Computed values

r²SCAN gives zircon-type terbium arsenate an average on-site IFC (Tb) of 240 N/m, an average on-site IFC (As) of 804 N/m and an average on-site IFC (O) of 270 N/m. r²SCAN gives BaCu2O2 in #141 an average on-site IFC (Ba) of 81 N/m, an average on-site IFC (Cu) of 180 N/m and an average on-site IFC (O) of 183 N/m. r2SCAN+U predicts that α-sodium ferrite in #166 has an average on-site IFC (Na) of 78 N/m, an average on-site IFC (Fe) of 233 N/m and an average on-site IFC (O) of 172 N/m. r²SCAN predicts that HgAsO3 in P-31m has an average on-site IFC (Hg) of 104 N/m, an average on-site IFC (As) of 573 N/m and an average on-site IFC (O) of 271 N/m.